{"compound": "(301) orthorhombic Sc2Te surface", "space_group": "Pnma, no. 62", "method": "r2SCAN+rVV10", "surface energy [J/m²]": 1.11}
{"compound": "orthorhombic GaZr4N2", "space_group": "Cmcm, no. 63", "system": "V_N⁰ center", "method": "DFT (r2SCAN)", "change of the net moment by a vacancy [μB]": 0.00}
{"compound": "rhombohedral CsGeI3", "method": "r2SCAN+rVV10", "shear modulus [GPa]": 9, "Young's modulus [GPa]": 22}
{"compound": "KNd2NbO6", "space_group": "C2/m", "system": "(001) surface, another cut", "method": "DFT (r2SCAN)", "remark": "may be polar", "surface energy [J/m²]": 1.50}
{"compound": "pyrochlore Sn2Pr2O7", "method": "the study of doping limits (r2SCAN, against HSE06's band edges)", "n-type doping limit below the conduction-band bottom [eV]": -0.04, "p-type doping limit above the valence-band top [eV]": 1.02}
{"compound": "Y4HfN5", "space_group": "I4", "system": "(001) surface", "method": "BEEF-vdW, on RPBE's structures", "adsorption energy of H by BEEF-vdW [eV]": -0.06}
{"compound": "triclinic Ca5Ge3O11", "space_group": "P-1, no. 2", "method": "DFT (r2SCAN)", "shear modulus [GPa]": 33, "Young's modulus [GPa]": 88}
{"compound": "(010) monoclinic HgMg2Se3 surface", "space_group": "Cc, no. 9", "method": "DFT (r2SCAN)", "surface energy [J/m²]": 0.37}
{"compound": "tetragonal Pt4KSi4", "space_group": "I422, no. 97", "method": "DFT (r2SCAN)", "shear modulus [GPa]": 59, "Young's modulus [GPa]": 156}
{"compound": "orthorhombic HfGe", "space_group": "Pnma, no. 62", "method": "DFT (r2SCAN)", "density [g/cm³]": 11.51, "energy above competing phases [meV/atom]": 2, "cohesive energy [eV/atom]": 5.85, "states at Fermi level [per eV per atom]": 0.17}
{"compound": "orthorhombic Sc4Sb3Se", "space_group": "Cmmm, no. 65", "method": "DFT-PBEsol", "density [g/cm³]": 5.57, "energy above competing phases [meV/atom]": 14, "states at Fermi level [per eV per atom]": 0.30}
{"compound": "TmFe2Al", "space_group": "P63/mmc", "system": "(0001) surface", "method": "DFT (r2SCAN)", "surface energy [J/m²]": 1.82}
{"compound": "LaNb3O9", "space_group": "C2/m", "system": "carriers: electrons", "method": "hybrid DFT (HSE06)", "electron mass in HSE06, in the lightest direction [mₑ]": 0.38, "electron mass in HSE06, in the heaviest direction [mₑ]": 3.62, "assured density-of-states mass of the electrons in HSE06 [mₑ]": 0.76, "complexity factor of the electrons in HSE06": 1.6, "assured complexity factor of the electrons in HSE06": 1.6, "least vertical distance from the electrons' band to the next, near its edge, in HSE06 [eV]": 0.04}
{"compound": "NiAs-type SnPt", "space_group": "P63/mmc, no. 194", "method": "DFT-PBEsol", "shear modulus [GPa]": 48, "Young's modulus [GPa]": 131}
{"compound": "orthorhombic SnZrO4", "space_group": "Cmmm, no. 65", "system": "V_O⁰ center, O-rich", "method": "DFT (r2SCAN)", "defect formation energy [eV]": 4.82}
{"compound": "monoclinic NbIr16Ca7O48", "space_group": "C2/m, no. 12", "method": "hybrid DFT (HSE06)", "computed band gap [eV]": 0.53}